Within DFT-PBEsol, Fe3CoPtNi5 [Pm] is found to have a net magnetization of 1.32 Bohr magnetons per atom. Within r²SCAN+rVV10, a sheet of Sn3O4 [P21/c] (2 layers) is found to have an ionisation energy of 5.34 eV. Within HSE03, the (010) surface plane of beta-NaGaO2 (slab thickness = 10.8 Å) is found to have an ionisation energy of 6.62 eV. Cs3KS2 [P-4m2] was studied in DFT-PBEsol, where its atomic volume equals 40.8 Å³/atom. Within SevenNet-l3i5 (machine-learned potential), AgAu2VSe4 [P-42m] is found to have an ω_max(Γ) of the simulation cell of 303.1 cm-1. Within DFT-PBEsol, a lutetium-on-manganese substitution in L10 MnAl (substituted fraction x = 1/16) is found to have a substitutional energy of 1.35 eV. Within mBEEF, the (0001) surface plane of Mg3Zr4 [P63/m] (slab thickness = 9.9 Å) is found to have an electron work function of 4.02 eV. ScAuIn [P-6m2] was studied in DFT-HSE06, where its theoretical band gap equals 0.00 eV. Within r²SCAN+SOC, the (110) surface plane of IrGaGe2 [Cmcm] (slab thickness = 7.1 Å) is found to have an E_surf of 1.25 J/m2. Within r²SCAN+SOC, the (110) surface of PbS2 [Pa-3] (9.7 Å film) is found to have an E_vac − E_CBM of 3.60 eV. Within DFT-r2SCAN, Sr4Zn2As2BiSb [Cm] is found to have a formation enthalpy of -1.05 eV/atom. A (100) slab of TlCu3Se2 (t ≈ 14 Å, outermost Se atoms replaced with Te) was studied in optPBE-vdW, where its electron work function equals 3.97 eV. Within DFT-r2SCAN, a neutral Cl-on-S antisite in Mn2SCl2 [C2/m] (30-atom cell, from the pure elements) (remark: doubtful: it includes the strain energy of another functional's geometry) is found to have a formation energy of 1.13 eV. Within PET-OMat-S (machine-learned potential), V6TeSe [Pm-3] is found to have an isotropic shear modulus μ (Hill approximation) of 76.28 GPa, an E_VRH of 196.3 GPa, an ω_max(Γ) of the simulation cell of 280.4 cm-1, a ΔE_mix vs. Pm-3n V3Te and Pm-3n V3Se of 20.19 meV atom⁻¹, a Poisson's ratio (Voigt–Reuss–Hill average) of 0.287 and a polycrystalline P-wave velocity of 5.805 km/s. Within DFT-r2SCAN, a two-dimensional (2D) nanosheet of CuSO4 is found to have an ionisation energy of 7.75 eV. Within DFT (LDA), a gallium-on-aluminum substitution in a sheet of AlAsSiS (substituted fraction x = 1/12) (remark: doubtful) is found to have an ionisation energy of 5.83 eV. Within HISS, Sc6Au5Ga [Cmmm] is found to have a theoretical band gap of 0.00 eV. The (001) surface plane of MoCr [Fd-3m] (slab thickness = 12.0 Å) was studied in DFT-PBEsol (remark: doubtful), where its E_surf equals 3.52 J/m2. A gallium-on-germanium substitution in PdGeSe4 [P-1] (substituted fraction x = 1/6) was studied in rev-vdW-DF2, where its DOS within ~0.4 eV of EF equals 0.409 states/eV per atom. A neutral P vacancy (next to 4 B) in Al3B5N5P3 [P1] (32-atom cell) was studied in TASK, where its theoretical maximum bandgap in the neighbourhood of the Fermi energy equals 0.975 eV and its theoretical highest occupied to lowest unoccupied eigenvalue gap equals 0.684 eV. Within DFT-r2SCAN, the neutral iridium vacancy in pyrochlore Gd2Ir2O7 (44 atoms per supercell) is found to have a DOS within ~0.4 eV of EF of 0.250 states/eV per atom, a DOS spin polarization near EF of -36.06 %, a net spin magnetization integrated over the cell of 64.35 μB and a max. atomic spin moment ms of 6.921 μB. Hf2Ti4BiSb [P-1] was studied in DFT-r2SCAN, where its atomic volume equals 19.9 Å³/atom. A neutral indium-on-arsenic antisite defect (site 2 of 2) in In6N3PAs2 [Cm] (supercell size: 36 atoms, reference: pure elements) was studied in DFT-HSE06 (remark: doubtful: it includes the strain energy of another functional's geometry), where its formation energy equals 2.25 eV. Within DFT-r2SCAN, Mg4HfSnO8 [F-43m] is found to have a theoretical maximum bandgap in the neighbourhood of the Fermi energy of 3.358 eV and a theoretical highest occupied to lowest unoccupied eigenvalue gap of 3.358 eV.